Calculated properties

- H<sub>2</sub>Al<sub>2</sub>TeSeO<sub>10</sub> (space group C2): WC (remark: doubtful: it includes the strain energy of another functional's geometry) ΔH<sub>mix</sub> relative to HAlTeO<sub>5</sub> (C2/c) and HAlSeO<sub>5</sub> (C2/c) 4.508 meV per atom
- Zr<sub>3</sub>Au<sub>2</sub>Zn<sub>4</sub>, (001)-oriented slab, ~14 Å thick ({10-11} of the parent hexagonal lattice): DFT (PBEsol) E<sub>vac</sub> − E<sub>F</sub> 4.26 eV
- Yb<sub>2</sub>SnGe<sub>2</sub> (space group P4/mbm), Si-on-Ge substitution, 1 out of 12: DFT (r2SCAN) (remark: doubtful: the average over energy may be far from the value at the Fermi level itself, and can even change the other way) density of states within about 0.4 eV of the Fermi energy 4.205 states/eV per atom
- Ta₂ReS₅Se (space group Cm, monoclinic): rVV10 (remark: without LO-TO splitting) highest phonon wavenumber at q = 0 (without LO–TO splitting) 377 1/cm